Crystal	Symmetry	System	Method	Remark	Result
m-zirconium(IV) oxide	-	C_{O} defect, O site, CN = 3 (Zr), d_avg = 2.09 Å, M = 2 μB (q = +2), 1 μB (q = +1), metastable at q = +2	HISS	one charge is never the lowest (negative U); the host also self-traps holes; such values missed their lab check	Eem^vert (h⁺ capture, initial q = +1) 2.32 eV; vertical absorption energy for exciting a valence band electron to the defect at charge +2 4.44 eV
monoclinic hafnium(IV) oxide	P2₁/c	Wᵢ defect, total spin moment of 0 μB in the +4 charge state and 1 μB in the +3 charge state	r2SCAN meta-GGA	the spin is unsure; a lower electronic state was found; such energies were too low in their lab check	vertical emission energy for radiative capture of an electron by the defect in charge state +4 2.03 eV; vertical optical ionization energy, electron to the conduction band, initial charge state +3 3.89 eV
alpha-Al2O3	R-3c	As on O's site, net spin 0 μB at charge +1 and 1 μB at charge 0	r2SCAN meta-GGA	a lower electronic state was found; such energies were too low in their lab check	vertical emission energy for radiative capture of an electron by the defect in charge state +1 1.76 eV; vertical optical ionization energy, electron to the conduction band, initial charge state 0 5.70 eV; Eem^vert (h⁺ capture, initial q = 0) 1.45 eV; vertical absorption energy for exciting a valence band electron to the defect at charge +1 5.39 eV
beta-Ga2O3	C2/m	C on O's site next to interstitial H, on the O site with 3 Ga neighbours at a mean 1.91 Å, net spin 0 μB at charge +3 and 1 μB at charge +2, in a metastable form at charge +3	HISS	it has rearranged away from the named sites; one charge is never the lowest (negative U); the host also self-traps holes; such values missed their lab check	Eem^vert (h⁺ capture, initial q = +2) 0.80 eV; vertical absorption energy for exciting a valence band electron to the defect at charge +3 4.16 eV